Simulation summary

With r2SCAN+rVV10, we obtain for a Zr atom (in C7H11NZr; bonded to N and 5 C, and to 2 O of the surface) of the adsorbed product of the step O-H* + O-Zr(C5H5)(NMe2)2* → (O)2Zr(C5H5)(NMe2)* + HNMe2 (earlier: ZrCp(NMe2)3 binds at O-H and loses NMe2 as HNMe2) on amorphous SiO2 with 4.1 OH per nm² (coverage 0.69 per nm²) (remark: one small patch, and a learned potential made the glass; the surface is metastable, as it has a lower form; the product may have lower forms) an internuclear distance of the zirconium-nitrogen bond of 2.09 Å, a shortest Zr–C bond of 2.50 Å, a length of the longest zirconium–carbon bond of 2.54 Å, a d_min(Zr_ads–O_surf) of 1.98 Å, a max. Zr-O bond length (adsorbate-substrate) of 2.04 Å and a vertical distance above the highest heavy atom of the adsorbate-free surface of 0.9 Å.